Computed values

1. the reaction CCCH(O)O* → HCOO* + C2* on Mo(321): harmonic transition-state theory on optB88-vdW//rev-vdW-DF2 (remark: the same calculation in rev-vdW-DF2 missed its lab check on barriers) log10(k_f/s⁻¹) at 200 °C 9.6, log10(k_f/s⁻¹) at 300 °C 10.3, log10(k_f/s⁻¹) at 400 °C 10.8, lg(k_rev/s⁻¹) at 300 °C, site-normalised, unit coverages 5.0
2. reaction Mo(N(CH3)2)(NH)* → Mo(N(CH3)2)N* + H* on Mo/N-terminated β-Mo2N(001): harmonic transition-state theory on r2SCAN+rVV10//rev-vdW-DF2 (remark: the same calculation in rev-vdW-DF2 missed its lab check on barriers) log10(k_f/s⁻¹) at 200 °C 0.8, log10(k_f/s⁻¹) at 300 °C 3.0, log10(k_f/s⁻¹) at 400 °C 4.5, lg(k_rev/s⁻¹) at 300 °C, site-normalised, unit coverages 3.2
3. the reaction CH3C(N)NC(CH2)O* → CH3C(N)NC(CH)O* + H* on Cu(111): harmonic transition-state theory on rev-vdW-DF2 (remark: this method missed its lab check on barriers) log10(k_f/s⁻¹) at 200 °C 0.5, log10(k_f/s⁻¹) at 300 °C 2.7, log10(k_f/s⁻¹) at 400 °C 4.3, lg(k_rev/s⁻¹) at 300 °C, site-normalised, unit coverages 8.4
4. reaction Al(N(CH3)2)Cl* → Al(N(CH3)2)* + Cl* on Al-terminated θ-CuAl2(001): harmonic transition-state theory on optB88-vdW//rev-vdW-DF2 (remark: the same calculation in rev-vdW-DF2 missed its lab check on barriers; the surface itself rearranges) log10(k_f/s⁻¹) at 200 °C 4.0, log10(k_f/s⁻¹) at 300 °C 5.5, log10(k_f/s⁻¹) at 400 °C 6.6, lg(k_rev/s⁻¹) at 300 °C, site-normalised, unit coverages 10.1